Task: estimate the PBEsol result for a rhombohedral AlCZr2(11-20) slab (space group R-3m, rhombohedral) (4.9 Å thick film).
Answer: vacuum work function 3.54 eV

Task: estimate the r2SCAN result for the (100) surface of Hf2Ga5 (space group P4/mbm) (14.0 Å film).
Answer: vacuum work function 3.99 eV

Task: estimate the r2SCAN result for a tetragonal AuMgY2(1 1 0) slab (space group P4/mmm, tetragonal) (5.2 Å thick film).
Answer: vacuum work function 3.50 eV

Task: estimate the HSE06 result for a (110) film of CoFeZn (about 10 Å thick, with rhodium in place of the outermost cobalt).
Answer: vacuum work function 4.94 eV

Q: What does HSE06 give for a tetragonal Pt3RuY4(1 1 0) slab (space group P4/mmm, tetragonal) (7.3 Å thick film)?
A: The vacuum work function is 3.47 eV.

Q: What does PBEsol give for a rhombohedral BiGaTe2(10-10) slab (space group R-3m, rhombohedral) (6.3 Å thick film)?
A: The vacuum work function is 4.35 eV.

Task: estimate the vdW-DF3-opt1 result for a (110) film of Sc2NiAl (about 9 Å thick, with In for the outermost Al).
Answer: vacuum work function 3.99 eV

Task: estimate the r2SCAN result for a cubic InLaMgSr(1 1 0) slab (space group F-43m, cubic) (11.2 Å thick film).
Answer: vacuum work function 3.19 eV

Task: estimate the HSE12 result for an orthorhombic CCuHf3(1 1 0) slab (space group Cmcm, orthorhombic) (12.6 Å thick film).
Answer: vacuum work function 3.16 eV

Task: estimate the PBEsol result for an orthorhombic Ga2LaZn5(1 0 0) slab (space group Immm, orthorhombic) (10.1 Å thick film).
Answer: vacuum work function 4.16 eV

Task: estimate the PBEsol result for a tetragonal CoNi2Pt(1 1 0) slab (space group P4mm, tetragonal) (3.7 Å thick film).
Answer: vacuum work function 5.27 eV

Task: estimate the HSE06 result for a monoclinic FN5Y6(0 1 0) slab (space group C2/m, monoclinic) (15.5 Å thick film) (remark: doubtful).
Answer: vacuum work function 3.00 eV

Q: What does PBEsol give for a cubic AuBa2Sr6(1 1 1) slab (space group Fm-3m, cubic) (7.0 Å thick film)?
A: The vacuum work function is 2.59 eV.

Task: estimate the HSE06 result for a monoclinic C2OTi4(0 0 1) slab (space group C2/m, monoclinic) (9.2 Å thick film).
Answer: vacuum work function 4.54 eV

Task: estimate the r2SCAN result for a tetragonal Ni4Pd(1 1 0) slab (space group I4/m, tetragonal) (4.0 Å thick film).
Answer: vacuum work function 4.34 eV

Task: estimate the HSE06 result for a trigonal Co3Ni2Pd(11-20) slab (space group P3m1, trigonal) (5.1 Å thick film).
Answer: vacuum work function 4.22 eV

Task: estimate the HSE06 result for a (110) film of NbPt2 (about 10 Å thick, with tantalum in place of the outermost niobium).
Answer: vacuum work function 4.96 eV

Q: What does HSE06 give for a tetragonal C2N3Nb2Ti3(1 1 0) slab (space group I4/mmm, tetragonal) (8.6 Å thick film)?
A: The vacuum work function is 2.99 eV.

Q: What does r2SCAN give for the (10-10) surface of Sc3Ir2In3 (space group P-62m) (6.4 Å film)?
A: The vacuum work function is 3.69 eV.

Task: estimate the r2SCAN result for the (11-20) surface of Hf2AlC MAX phase (space group P63/mmc) (4.9 Å film).
Answer: vacuum work function 3.62 eV

Task: estimate the rev-vdW-DF2 result for a sheet of monoclinic Hf3Se4TaTe4 (space group Cm, monoclinic) (1 ML).
Answer: vacuum work function 4.90 eV

Q: What does PBEsol give for a hexagonal Ga3GePd2Y3(10-10) slab (space group P-62m, hexagonal) (19.1 Å thick film)?
A: The vacuum work function is 3.30 eV.

Q: What does PBEsol give for a hexagonal AlC2SbZr4(11-20) slab (space group P-6m2, hexagonal) (5.0 Å thick film)?
A: The vacuum work function is 3.69 eV.

Task: estimate the WC result for a (001) film of Ag4Cu (roughly 9 Å in thickness, a {111} face of the cubic parent, outermost silver substituted with lithium).
Answer: vacuum work function 3.16 eV